Simulation summary

| crystal | symmetry | case | functional | remark | result |
|---|---|---|---|---|---|
| PdSi | No. 62 | 0.2 at% Si above stoichiometry | RPBE + dilute-defect thermodynamics | the same calculation in r2SCAN missed its lab check on diffusion in compounds | Ea,eff for V_Si-mediated diffusion along [001] at 300 °C (formation + migration) 2.40 eV; effective diffusion activation energy, interstitial Pd, c direction, 300 °C, including formation and migration contributions 3.95 eV; effective diffusion activation energy, interstitial Si, c direction, 300 °C, including formation and migration contributions 2.30 eV |
| TiSi2 | No. 70 | 0.2 at.% excess Ti, axis setting a < b < c | RPBE + dilute-defect thermodynamics | the same calculation in r2SCAN missed its lab check on diffusion in compounds | Ea^eff (V_Si, a axis, 300 °C), formation + migration 1.99 eV; Ea^eff (V_Ti, a axis, 300 °C), formation + migration 7.41 eV; apparent activation energy of a-axis diffusion by the Si interstitial mechanism at 300 °C, including defect formation and migration 3.14 eV; apparent activation energy of a-axis diffusion by the Ti interstitial mechanism at 300 °C, including defect formation and migration 3.12 eV |
| Rh2Si | No. 62 | 0.2 at% Rh above stoichiometry | RPBE + dilute-defect thermodynamics | the same calculation in r2SCAN missed its lab check on diffusion in compounds; a lower path may exist | sum of effective vacancy formation and migration energies for Si vacancy diffusion along b at 300 °C 3.17 eV; effective activation energy for diffusion along b via the Rh antisite-vacancy pair at 300 °C (formation + migration) 2.66 eV; Q2V,eff (∥ b, 300 °C), E_f,2V + Em,2V 3.11 eV |
| TaSi2 | No. 180 | 0.2 at% Ta above stoichiometry | PBEsol + dilute-defect thermodynamics | the same calculation in r2SCAN missed its lab check on diffusion in compounds | total effective activation energy (vacancy formation plus migration) for diffusion perpendicular to the c axis by Si vacancies at 300 °C 1.63 eV; Q_eff ⊥ c (300 °C, Ta antisite-vacancy pair, formation + migration) 2.29 eV; Ea,eff(Si_i, basal, 300 °C), formation + migration 5.67 eV |